Simulation summary

[r²SCAN] CaMgSi (P-62m): B0 = 53 GPa
[r²SCAN] TlAu3Cs2 (Pmma, #51): mean Cs Bader volume = 34.5 Å^3, mean Au Bader volume = 28.9 Å^3, mean Tl Bader volume = 34.7 Å^3
[r²SCAN] Zn2Pt3Nb (P4/mmm, #123): interband contribution to ε2 at 3 eV = 11, interband contribution to ε2 at 5 eV = 9.2
[r²SCAN+rVV10] NpIn2SrCl8 (P2/m, #10): mean atoms-in-molecules (AIM) charge on Sr = 1.65 e, mean atoms-in-molecules (AIM) charge on In = 1.04 e, mean atoms-in-molecules (AIM) charge on Np = 2.16 e, mean atoms-in-molecules (AIM) charge on Cl = -0.73 e